Simulation summary

[r2SCAN] B8O (Pm), at T = 300 K: lattice thermal conductivity (a) = 120 W/(m K), lattice thermal conductivity (b) = 110 W/(m K), lattice thermal conductivity (c) = 110 W/(m K)
[r2SCAN] IrLi3H6 (Pnma): calculated least direct gap with spin-orbit coupling = 3.32 eV
[r2SCAN+rVV10] BaAg4Te3 (P4/mmm) (remark: without LO-TO splitting): top optical phonon = 141 cm-1
[r2SCAN and HSE06] double perovskite IrNd2NaO6: static permittivity = 16.1